DFT results

amorphous Si3N4 with 4.3×10¹⁴ cm⁻² NH2 and 4.3×10¹⁴ cm⁻² NH, reaction N-H* + Ti(NMe2)4 → N-Ti(NMe2)3* + HNMe2 (Ti(NMe2)4 = tetrakis(dimethylamido)titanium) at a full inhibitor layer of acetylacetone (enol) (bound by Hacac + NH2* → C5H7O2* + NH3; 3.4 per nm²), less one molecule per cell,, supercell area 1.16 nm², p_gas = 10 Pa
functional: transition-state theory on HSE06-D3(BJ)//r²SCAN+rVV10
remark: not checked against measurements; a higher saddle may lie on the way; from a constrained structure, not a true saddle; its edge-sharing tetrahedra may be unusually reactive; one patch of a glass that a learned potential made; the slab has a lower form; with estimated vibrations
Arrhenius activation energy of the surface reaction starting from the adsorbed state at 250 °C: 2.73 eV
log10 of the first-order rate constant for reaction of the adsorbed species, in s⁻¹, at 250 °C: -13.2
base-10 logarithm of the reverse rate coefficient in s⁻¹ at 250 °C: 10.2
log10 γ (γ = reaction probability per collision) at 250 °C: -29.8

interstitial B atom beneath the TaSi2(10-12) surface with Si termination, B coverage of 1.0 atoms/nm², most favorable site 2.15 to 4.3 Å beneath the surface
functional: rev-vdW-DF2
B local vibrational mode (LVM) frequency, lowest of three, host frozen: 474 cm⁻¹
B local vibrational mode (LVM) frequency, middle of three, host frozen: 531 cm⁻¹
highest of the three vibrational frequencies of B (host atoms fixed): 644 cm⁻¹

cubic indium oxide, sodium at the indium position (NaIn), charge 0, on the In site with 6 O at 2.13 to 2.23 Å, atom: Na with 6 O at 2.22 to 2.31 Å, part of the defect
functional: PBEsol ΔSCF on r²SCAN geometries
remark: such values missed their lab check, which had only other elements
Na 1s BE shift referenced to the sodium-on-indium defect with charge -2: 0.59 eV

Hf0.5Zr0.5O2:Ca (3.12 cat%) in the monoclinic P21/c phase with compensating V_O on 1.56% of sites, in-plane lattice fixed to the polar phase's (001) plane at +3% biaxial strain, most stable orientation of this phase, one Zr16Hf15CaO63 special quasirandom structure
functional: GGA-PBEsol
remark: not checked against measurements
orientationally averaged static dielectric constant, clamped cell: 19.7
out-of-plane static dielectric constant at constant strain, long and twofold axes lying in the film plane: 21.5
mean electronic dielectric constant: 5.04
smallest principal component of the clamped static dielectric tensor: 16.8
intermediate principal value of the clamped static dielectric tensor: 20.6
largest principal static εr at constant strain: 21.6

Br loss from SiBr2I2* to give SiBrI2* and Br* on Si-terminated C49-TiSi2(021) (a axis shortest, b axis longest)
functional: optB88-vdW//rev-vdW-DF2
remark: not checked against measurements; the surface itself rearranges; an adsorbate has partly split
surface reaction energy ΔE, each adsorbate in its own cell: -1.54 eV

gaseous BCl(OH2), name: aquachloroboron
functional: ωB97X-D3(BJ)
Hirshfeld charge q(B): 0.06 e
Hirshfeld charge q(Cl): 0.03 e
Hirshfeld charge on the aqua ligand: -0.08 e

PbI3⁺ (rearranged) + I + 2e⁻ channel in the electron ionization of gas-phase PbI4
functional: ωB97M-V//ωB97X-D3(BJ)
remark: not checked against measurements
thermochemical threshold at 0 K: 9.27 eV

an O vacancy near the interface of amorphous HfO2 on amorphous In3GaZn2O8, 6.4 Å into the amorphous In3GaZn2O8 from interface 1, at a site bonded to 1 Ga + 2 In + 1 Zn
functional: HSE
remark: one site in one model; one charge is only metastable; not converged with the cell's size; a lower structure may be missing; this method missed its lab check; includes rebonding
vertical trap level ET − EV(a-In3GaZn2O8) for charge +1 → +2: 1.08 eV
E_rel (q: +1 → +2, after the vertical transition): 2.67 eV
mass-weighted atomic displacement on charge capture or emission, ΔQ (+2/+1): 9.2 amu^½ Å

diamond cubic Si (Fd-3m), Zn on Si's site next to a vacancy of Si, charge -1, spin 1/2, about Cs symmetry, nucleus: Si with 4 Si at 2.36 to 2.38 Å, 4.01 Å from the atom with the most spin
functional: DD-PBE0 on HSE06 geometries
site spin magnetisation (Voronoi-cell integration): 0.015 electrons

monoclinic hafnium oxide (P21/c, no. 14), yttrium at the hafnium position (YHf), charge +1, spin 1, about C1 symmetry, nucleus: O with 3 Hf at 2.04 to 2.16 Å, 2.7 Å from the atom with the most spin
functional: DD-PBE0 on HSE06 geometries
remark: a lower, rearranged state exists
¹⁷O isotropic hyperfine coupling constant: -6.22 MHz
electron–nuclear dipolar coupling constant T for ¹⁷O (A∥ = A_iso + 2T): -6.72 MHz
¹⁷O quadrupolar coupling constant CQ: -1.44 MHz
site spin magnetisation (Voronoi-cell integration): 0.079 electrons

clean Mo(110), reaction [C4H9S]* + SiH2(NEt2)2 → NEt2* + [C4H9S]SiH2(NEt2) (SiH2(NEt2)2 = bis(diethylamino)silane) at a full inhibitor layer of butanethiol (bound by BuSH → C4H9S* + ½ H2; 5.9 per nm²), less one molecule per cell,, supercell area 1.54 nm², p_gas = 10 Pa
functional: transition-state theory on rev-vdW-DF2//r²SCAN+rVV10
remark: not checked against measurements; from a constrained structure, not a true saddle; with estimated vibrations
log10 of the first-order rate constant for reaction of the adsorbed species, in s⁻¹, at 250 °C: -36.3

adsorbed Cu cluster of size n = 4 on Cu(111), before reaction with the surface
functional: RPBE
remark: the same calculation in r2SCAN+rVV10 missed its lab check
energy of the heaped or upright form less the flat-lying form: 0.43 eV

HfZrO4 (Pc), Cu on Hf's site, polar orthorhombic phase, Hf and Zr in alternate (001) planes, charge -1, spin 1, about C1 symmetry, nucleus: O with 1 Cu at 2.09 Å, 1 Hf at 2.13 Å and 2 Zr at 2.13 to 2.25 Å, 2.09 Å from the atom with the most spin
functional: r²SCAN on HSE06 geometries
¹⁷O quadrupolar coupling constant CQ: -2.27 MHz
site spin magnetisation (Voronoi-cell integration): 0.144 electrons

180° polarization domain wall on (10-10) in wurtzite-structure Al0.741Ca0.130Si0.130N, IDB* (zigzag) domain wall, one random supercell of 216 sites, no configurational averaging
functional: r²SCAN+rVV10
average bond length of Al in the domain interior: 1.908 Å
average bond length of Ca in the domain interior: 2.234 Å
average bond length of Si in the domain interior: 1.787 Å
lav(Al), domain wall: 1.902 Å
lav(Ca), domain wall: 2.262 Å
lav(Si), domain wall: 1.783 Å

CF3/α-Al2O3(0001) adsorption system, fluorinated surface with 15.3 bridging fluorine atoms/nm², adsorbed as the whole molecule, 0.73 per square nanometre
functional: r²SCAN+rVV10
net QTAIM charge of the adsorbate: 0.00 e
E_vac(after adsorption) − E_vac(before adsorption): -0.08 eV
modulus of the adsorbate's Hirshfeld-projected spin magnetic moment: 0.99 μ_B

PtAl (P213, no. 198), suspended 0.75 nm diameter [111]-oriented nanowire, 26-atom Al13Pt13 repeat unit
functional: PBEsol + non-self-consistent spin-orbit coupling on rescaled r²SCAN geometries
remark: partly reconstructed from the ideal cut
Fermi-level DOS per atom: 0.400 states/(eV atom)

gaseous Me-amd, name: the neutral radical of the N,N'-dimethylacetamidinato ligand
functional: binary-encounter-Bethe (BEB) theory on Hartree-Fock orbitals with an ωB97M-V threshold
remark: not checked against measurements
E(σ_max) for electron-impact ionization: 80 eV

greenockite (cadmium sulfide), sodium at the cadmium position (NaCd), at the chemical-potential limit giving the lowest formation energy, Δμ(Na) = -1.99 eV, Δμ(Cd) = -1.49 eV (elemental references)
functional: r²SCAN+rVV10 with HSE06 band edges
remark: not checked against measurements
E_form at the VBM (q = +1): 1.50 eV
E_form at the VBM (q = 0): 1.54 eV
E_form at the VBM (q = -1): 1.85 eV
midgap formation energy: 0.74 eV

amorphous SiO2 bearing 4.1 OH groups per square nanometer, C atom (in C6H16NSi; bonded to 3 H and C; one of 4 alike) of reacted SiH3(NiPr2) (split into C6H16NSi (on O) and H (on Si)), surface coverage 0.69 nm⁻²
functional: r²SCAN+rVV10
remark: one small patch, and a learned potential made the glass; the surface is metastable, as it has a lower form; other products may be lower
r(C-H): 1.09 Å
C-C bond distance: 1.53 Å
perpendicular height above the outermost heavy atom of the adsorbate-free substrate: -0.4 Å

MeCp-precovered Ir(111) (1.9 ligands/nm²) with adsorbed NH2NH, cell cross-section 1.61 nm^2
functional: r²SCAN+rVV10//rev-vdW-DF2
remark: the same calculation in rev-vdW-DF2 missed its lab check on clean surfaces; the clean surface's cell may differ in width
weakening of adsorption relative to the clean surface (positive if weaker): 0.53 eV

gas-phase reaction Ni(EtCp)2 + HF → Ni(EtCp)F + EtCpH
functional: transition-state theory on ωB97M(2)//PBE0-D3(BJ)
remark: not checked against measurements; the saddle lies below the separated products; far from the other functionals; the barrier from the reactants' complex may be much higher
log10(k′/s⁻¹), with k′ the pseudo-first-order rate constant at 100 Pa co-reactant and 200 °C: -7.6
log10(k′/s⁻¹), with k′ the pseudo-first-order rate constant at 100 Pa co-reactant and 300 °C: -5.8
log10(k′/s⁻¹), with k′ the pseudo-first-order rate constant at 100 Pa co-reactant and 400 °C: -4.5

Ba-doped antipolar orthorhombic Pbca ZrO2 with 3.12% Ba on the cation sites and 1.56% charge-compensating O vacancies on the O sites, in-plane lattice fixed to the polar phase's (001) plane at +1% biaxial strain, most stable orientation of this phase, one Zr31BaO63 special quasirandom structure
functional: r²SCAN+rVV10
V per cation: 34.22 Å³
in-plane film stress, averaged over the two in-plane directions (tensile > 0): 2.1 GPa

gas-phase reaction ZnCl(OMe) → Zn(OMe) + Cl
functional: a collision-limit estimate on ωB97M(2)//PBE0-D3(BJ)
remark: not checked against measurements
log10 k∞ (s⁻¹), upper bound, 200 °C: -31.1
log10 k∞ (s⁻¹), upper bound, 300 °C: -22.7
log10 k∞ (s⁻¹), upper bound, 400 °C: -16.9

non-crystalline In-Ga oxide of metal composition In:Ga = 2:1, In atom (neighbours O at 2.04, 2.06, 2.14, 2.28 and 2.30 Å; nearest metal Ga at 3.29 Å; 5.08 Å from the defect) at an O vacancy (charge +1; the missing O was bonded to 1 In and 2 Ga; nearest metals Ga at 2.1 Å, Ga at 2.5 Å, In at 2.6 Å, In at 3.3 Å and Ga at 3.3 Å)
functional: LAK on r²SCAN geometries
remark: a learned potential made the glass; it may ionize in a larger cell; this form is never the stable one in HSE06
local s spin magnetization inside the PAW sphere: 0.008 electrons
l = 1 projected spin population in the atom's PAW augmentation sphere: 0.003 electrons
local d spin magnetization in the PAW sphere: 0.001 electrons

the gas-phase dissociative ionization e⁻ + Ta(NtBu)(NEt2) → Ta(NEt2)⁺ (rearranged) + NtBu + 2 e⁻
functional: PBE0-D3(BJ)//ωB97X-D3(BJ)
remark: not checked against measurements; a ground state's spin is unsure
thermochemical threshold at 0 K: 11.96 eV

gas-phase reaction PtCl2(tmeda) → PtCl(tmeda) + Cl, tmeda: tetramethylethylenediamine
functional: a collision-limit estimate on CCSD(T)//PBE0-D3(BJ)
remark: not checked against measurements
log10 k∞ (s⁻¹), upper bound, 200 °C: -25.0
log10 k∞ (s⁻¹), upper bound, 300 °C: -17.5
log10 k∞ (s⁻¹), upper bound, 400 °C: -12.2

clean Ru(0001), reaction Ru(tmm)(CO)3 → Ru(tmm)(CO)2* + CO* (Ru(tmm)(CO)3 = tricarbonyl(trimethylenemethane)ruthenium) at a full inhibitor layer of 1-hexyne (bound by BuCCH → C6H9* + ½ H2; 6.3 per nm²), supercell area 1.57 nm², p_gas = 10 Pa
functional: transition-state theory on r²SCAN+rVV10
remark: not checked against measurements; from a constrained structure, not a true saddle; with estimated vibrations
Arrhenius activation energy of the surface reaction starting from the adsorbed state at 250 °C: 7.92 eV
log10(A / s⁻¹) for the reaction from the adsorbed state at 250 °C: 12.5
log10 of the first-order rate constant for reaction of the adsorbed species, in s⁻¹, at 250 °C: -63.9
log10 γ (γ = reaction probability per collision) at 250 °C: -78.9

the gas-phase abstraction RhCl(CO)2 + H → Rh(CO)2 + HCl
functional: PBE0-D3(BJ)//ωB97X-D3(BJ)
remark: the same calculation in ωB97M-V missed its lab check on activation energies; the saddle lies below the separated products; part of the path wasn't followed, so the barrier may be higher
transition-state enthalpy at 298 K (relative to the separated reactants, doublet path): -110.3 kJ/mol

aqueous equilibrium [VO3(OH)]²⁻ ⇌ [VO4]³⁻ + H⁺
functional: PBE0-D3(BJ)/SMD//B3LYP-D4 with 12 explicit outer waters
remark: the same calculation in ωB97M-V/SMD missed its lab check; the method's mean absolute error on like measurements is 2.2 log units
acid ionization constant (pK_a) at 25 °C: 12.2

formation of CHC* and H* from CH2C* on the Mo/N-terminated β-Mo2N(001) slab
functional: rev-vdW-DF2
remark: not checked against measurements
surface reaction energy ΔE, each adsorbate in its own cell: 0.39 eV

one Bi atom on free-standing pristine monolayer 1H-MoSe2, where it lands
functional: r²SCAN+rVV10
Bader charge on the Bi atom: 0.12 e
Hirshfeld spin population of Bi, N↑ − N↓: 2.55 μ_B
total magnetization: 3 μ_B
minimum Bi–Se distance: 3.56 Å

a-InGaZnO4 obtained at a quenching rate of 3 K ps⁻¹, Zn atom (bonded to 5 O; 2.92 Å from the defect) at an O vacancy holding one H (charge -1; as H on metal; the missing O was bonded to 2 In, 1 Ga and 1 Zn; nearest metals In at 1.3 Å, In at 2.1 Å, Ga at 2.3 Å, Zn at 2.7 Å and Ga at 3.4 Å)
functional: HSE06 on r²SCAN geometries
remark: such values missed their lab check; a learned potential made the glass; metals trap two of the electrons, and in HSE06 such forms are almost never as stable as charge +1
⁶⁷Zn NQCC (C_Q): -27.3 MHz